crystal  symmetry  system  functional  remark  result  measured
GeBi2S2Te2  -  Br on the S site (6-fold site) in a sheet, 1 in 8  HSE03  doubtful: the step to a band edge, which was taken from another method's bands, may not hold here  calculated HOMO-LUMO gap 0.000 eV  -
(001) ZrOSe surface  P213  8.7 Å film  DFT-r2SCAN  -  VBM depth below vacuum 4.9 eV  -
pyrite-type IrO2  -  -  SevenNet-0 (machine-learned potential)  -  heat of formation -0.7 eV/atom  IrO2 (tetragonal, P42/mnm): formation enthalpy = -242 kJ/mol
(110) α-CuInSe2 surface  -  4.1 Å film  DFT (LDA)  -  conduction band minimum below the vacuum level 4.2 eV  CuInSe2 (chalcopyrite, I-42d): electron affinity = 4.6 eV (300 K)
TaW3Mo2  Cm  -  EAM (force field)  -  polycrystalline shear modulus in the Voigt-Reuss-Hill approximation 127.2 GPa; Young's modulus (Voigt–Reuss–Hill average) 329.8 GPa; polycrystalline Poisson's ratio ν (Hill average) 0.296  -
(110) β′-CuZn surface  -  10.3 Å film  DFT-PBE  doubtful: it includes the strain energy of another functional's geometry  surface energy 1.1 J m-2  -
WMoSe3Te  -  ultrathin sheet  DFT-HSE06  doubtful  VBM depth below vacuum 5.7 eV  -
(010) GaAlB2N4 surface  Cm  4.2 Å film  DFT-PBEsol  -  conduction band minimum below the vacuum level 4.0 eV  -